Calculated properties

formula; space group; system; theory; remark; result
Ge2Ga2S5; P-3m1; (0001) biaxial strain, ε = -3.6%; rev-vdW-DF2; -; "density of states within about 0.2 eV of the Fermi energy 0.148 states/eV per atom; elastic strain energy 22.89 meV/atom; mean biaxial stress (tension positive) -5.418 GPa"
Ta3As4; I4/mmm; -; MS-B86bl; -; density of states within about 0.2 eV of the Fermi energy 0.355 states/eV per atom
TaSnTiS6; P3m1; uniaxially strained by +1% along [11-20], zero transverse strain; r²SCAN+D3(BJ); -; "density of states within about 0.2 eV of the Fermi energy 0.311 states/eV per atom; elastic strain energy 1.005 meV/atom; uniaxial stress (tension positive) 1.525 GPa"
Cu3Au2Ca2; C2/m; under uniaxial strain of +2.4% in the [001] direction; BEEF-vdW; -; density of states within about 0.2 eV of the Fermi energy 0.316 states/eV per atom
PbCu3; Pmmn; -; MS-PBEl; -; density of states within about 0.2 eV of the Fermi energy 0.290 states/eV per atom
PtCo4Mn; P2/m; -; vdW-DF-cx; -; "density of states within about 0.2 eV of the Fermi energy 0.946 states/eV per atom; spin polarisation near the Fermi level -53.53 %; largest atomic spin magnetic moment 3.131 μ_B"
GaZn2Ge; Pmma; -; MS-PBEl; -; density of states within about 0.2 eV of the Fermi energy 0.327 states/eV per atom
CaSc2CSn; P4/mmm; -; vdW-DF; -; density of states within about 0.2 eV of the Fermi energy 0.136 states/eV per atom
Re5Sc; C2/m; -; DFT-HSE06; -; density of states within about 0.2 eV of the Fermi energy 0.589 states/eV per atom
Ni4PdCo; C2/m; uniaxially strained by +3% along [100], zero transverse strain; DFT-HSE06; doubtful: the cells may be in different spin or electronic states, so their differences needn't come from the stated change; "density of states within about 0.2 eV of the Fermi energy 0.232 states/eV per atom; spin polarisation near the Fermi level -7.15 %; largest atomic spin magnetic moment 2.136 μ_B"
Ga3PtRu2; P4/mmm; -; WC; -; density of states within about 0.2 eV of the Fermi energy 0.481 states/eV per atom
Ni3IrTi4; R-3m; (0001) biaxial strain, ε = +1.6%; DFT (LDA); -; density of states within about 0.2 eV of the Fermi energy 1.338 states/eV per atom
Fe2PtPdNi4; P4/mmm; -; HSE03; -; "density of states within about 0.2 eV of the Fermi energy 0.281 states/eV per atom; spin polarisation near the Fermi level -51.41 %; largest atomic spin magnetic moment 3.605 μ_B"
metallic rhodium; Fm-3m; under uniaxial strain of -1.2% in the [111] direction; revTPSS; -; "density of states within about 0.2 eV of the Fermi energy 1.260 states/eV per atom; mean carrier speed at the Fermi energy 6.258 10⁵ m/s; elastic strain energy 3.378 meV/atom; uniaxial stress (tension positive) -6.654 GPa"
SnAsSe2; P21/m; -; DFT-PBEsol; -; density of states within about 0.2 eV of the Fermi energy 0.207 states/eV per atom
In2Cu2BiSb; P-4m2; -; SCAN; doubtful: the k-mesh, or the interpolation on it, may be too coarse; density of states within about 0.2 eV of the Fermi energy 0.480 states/eV per atom
Ti3Ni2Cu; P-3m1; -; DFT-r2SCAN; -; density of states within about 0.2 eV of the Fermi energy 1.179 states/eV per atom
Nb2PdS6; C2/m; uniaxially strained by +2% along [010], zero transverse strain; r²SCAN+rVV10; -; density of states within about 0.2 eV of the Fermi energy 0.107 states/eV per atom
Ga3V2; P-1; -; DFT-r2SCAN; -; density of states within about 0.2 eV of the Fermi energy 0.372 states/eV per atom
TiZr3S; Pm-3m; -; DFT-r2SCAN; -; density of states within about 0.2 eV of the Fermi energy 0.780 states/eV per atom
Ir3Mo; P63/mmc; -; DFT-PBEsol; -; density of states within about 0.2 eV of the Fermi energy 0.583 states/eV per atom
CoFeB2; Pmc21; -; DFT-r2SCAN; -; "density of states within about 0.2 eV of the Fermi energy 0.353 states/eV per atom; spin polarisation near the Fermi level -48.70 %; largest atomic spin magnetic moment 1.476 μ_B"
Ga4PBi3; P-43m; lattice parameters set to Ga4AsBi3 values; DFT-PBEsol; -; density of states within about 0.2 eV of the Fermi energy 0.096 states/eV per atom
Rh2Al2Sn; P-3m1; on the lattice of Rh2In2Sn; DFT-HSE06; -; density of states within about 0.2 eV of the Fermi energy 0.363 states/eV per atom
PtS2F2; C2/m; external pressure of 1.5 GPa; DFT-HSE06; -; density of states within about 0.2 eV of the Fermi energy 0.232 states/eV per atom
Al2GaLa2Sb; P-6m2; -; LAK; -; density of states within about 0.2 eV of the Fermi energy 0.214 states/eV per atom
PdMg2Sr; Cmcm; -; DFT-PBEsol; -; density of states within about 0.2 eV of the Fermi energy 0.601 states/eV per atom
Mg4Pt2PdZn; R-3m; -; SOGGA11; -; density of states within about 0.2 eV of the Fermi energy 0.342 states/eV per atom
CuCoWNb; Pmm2; lattice parameters set to NbWIrCu values; DFT-r2SCAN; -; "density of states within about 0.2 eV of the Fermi energy 0.761 states/eV per atom; mean carrier speed at the Fermi energy 3.386 10⁵ m/s"
manganese silicide; Pm-3m; -; rMS-RPBEl; -; "density of states within about 0.2 eV of the Fermi energy 0.963 states/eV per atom; mean carrier speed at the Fermi energy 3.990 10⁵ m/s"
SnInPd; R3m; -; DFT-PBEsol; -; "density of states within about 0.2 eV of the Fermi energy 0.423 states/eV per atom; mean carrier speed at the Fermi energy 7.346 10⁵ m/s"
CoIrRu4; P3m1; under uniaxial strain of -0.8% in the [11-20] direction; DFT-PBEsol; -; "density of states within about 0.2 eV of the Fermi energy 0.882 states/eV per atom; spin polarisation near the Fermi level -3.72 %; largest atomic spin magnetic moment 1.243 μ_B; elastic strain energy 1.422 meV/atom; uniaxial stress (tension positive) -4.302 GPa"